Calculated properties

## atomic Cl adsorbed on amorphous HfO2 with 6.7 F per nm², coverage of 0.84 × 10¹⁴ cm⁻²
r2SCAN+rVV10 results
remark: one small patch, and a learned potential made the glass; the surface is metastable, as it has a lower form
min. d(Cl–Hf), adsorbate Cl to surface Hf: 2.43 Å